Ag1 Ga2 (P4/mmm, #123) | r2SCAN+rVV10 | heat of formation: 0.04 eV per atom